Computed values

* amorphous ternary oxide containing indium and gallium in a mole ratio of 3 to 1, O atom (bonded to 4 In; 2.94 Å from the defect) (the higher in coupling of 2 such) at an O vacancy holding two H (charge 0; as two H on metals; the missing O was bonded to 4 In; nearest metals In at 2.2 Å, In at 2.2 Å, In at 2.2 Å, In at 2.4 Å and In at 3.7 Å): r2SCAN meta-GGA (remark: such values missed their lab check; a learned potential made the glass) ¹⁷O quadrupole coupling C_Q (eQV_zz/h) 2.05 MHz, electric-field-gradient (EFG) asymmetry η 0.73
* reactant complex of the gas-phase protolysis Ir(cod)Cp + HI → Ir(cod)I + CpH, singlet; cod: 1,5-cyclooctadiene: PW6B95-D3(BJ)//ωB97X-D3(BJ) (remark: not checked against measurements) enthalpy change from the free reactants at 298 K -28.7 kJ mol⁻¹
* Si, Au–Li defect pair (Au_Si–Li_i), charge 0, spin 1, about C3v symmetry, nucleus: Si with 4 Si at 2.33 to 2.35 Å, 6.11 Å from the atom with the most spin, mean of 3 alike: PBEsol on HSE06 geometries (remark: the ground state is unsure; the isotropic part lacks core polarization) ²⁹Si isotropic hyperfine coupling constant -6.09 MHz, anisotropic HF interaction constant b for ²⁹Si (defined by A∥ = a + 2b) -1.58 MHz
* gaseous SiH2(OEt)2, name: diethoxysilane: G0W0@ωB97X-D3(BJ)//ωB97X-D3(BJ) vertical ionization energy from occupied level 7 (counted from the HOMO, degenerate levels as one) 13.8 eV, vertical ionization energy from occupied level 8 (counted from the HOMO, degenerate levels as one) 14.5 eV, vertical ionization energy from occupied level 9 (counted from the HOMO, degenerate levels as one) 14.9 eV, vertical ionization energy from occupied level 10 (counted from the HOMO, degenerate levels as one) 15.1 eV, vertical ionization energy from occupied level 11 (counted from the HOMO, degenerate levels as one) 16.1 eV, vertical ionization energy from occupied level 12 (counted from the HOMO, degenerate levels as one) 16.6 eV